First-principles data

We ran PBEsol on HSE06 geometries on a Ta–Y defect pair (Ta$_{\mathrm{Zr}}$–Y$_{\mathrm{Zr}}$) in monoclinic ZrO$_{2}$ (charge -1, spin 1/2, about C1 symmetry, nucleus: Y with 7 O at 2.18 to 2.37 Å, part of the defect, 3.34 Å from the atom with the most spin) (remark: hardly checked against measurements for such a metal; the isotropic part lacks core polarization) and found that its isotropic hyperfine constant a of yttrium-89 is -0.41 MHz and its anisotropic ⁸⁹Y hyperfine parameter b (A∥ = a + 2b) is -0.15 MHz. When an Y–vacancy defect pair (Y$_{\mathrm{Al}}$–Vac$_{\mathrm{Al}}$) in alpha-Al$_{2}$O$_{3}$ (charge 0, spin 1/2, about C1 symmetry, nucleus: Y with 7 O at 2.09 to 2.83 Å, part of the defect, 7.11 Å from the atom with the most spin) is calculated with DD-PBE0 on HSE06 geometries (remark: a lower, rearranged state exists; the isotropic part lacks core polarization), the isotropic hyperfine constant a of yttrium-89 is -0.03 MHz and the anisotropic ⁸⁹Y hyperfine parameter b (A∥ = a + 2b) is -0.02 MHz.